compound; space group; case; method; remark; result
U3Fe2PtGa3; P3; -; PBEsol; -; "lattice parameter a 6.559 angstrom; c 4.009 angstrom"
HfAt4; P-1; point defect Bi_Hf, 1 in 6; OFR2; doubtful: it includes the strain energy of another functional's geometry; energy of substitution 2.76 eV
Cd7ZnSeTe7; Cm; point defect Sb_Te (site 3 of 7), 1 in 21; HSE06; doubtful: it includes the strain energy of another functional's geometry; energy of substitution 1.98 eV
TaCoCuAl (1 1 0) surface; F-43m; 4.2 Å film; optB86b-vdW; doubtful: it includes the strain energy of another functional's geometry; γ_surf 2.30 J m-2
NbSnPb; Cc; -; SG4; -; E_f -0.08 eV/atom
ScNbSi; I4/mmm; neutral point defect V_Nb, 30-atom cell; r2SCAN; -; "mean outward relaxation of the nearest neighbours around the defect -0.064 angstrom; largest host-atom relaxation distance 0.238 angstrom"
TaWN2 (1 1 0) surface; Cmc21; 12.2 Å film; HSE06; -; workfunction 3.77 eV
Ba3La3AsP2Se3; Cm; -; r2SCAN; -; volume per atom 32.5 Å3/atom
Au3InSbBi; P21/m; -; HSE06; -; computed VBM–CBM gap 0.00 eV
MgWRh6; P4/mmm; point defect Al_Mg, 1 in 4; LDA; -; density of states within about 0.4 eV of the Fermi energy 0.840 states/eV per atom
MnAlSi (0 0 1) surface; P4/nmm; 11.4 Å film; LDA; -; magnetic moment per atom 0.52 μB/atom
Co2Pt; -; (001) film, about 11 Å thick, with Fe for the outermost Co; r2SCAN; -; workfunction 4.92 eV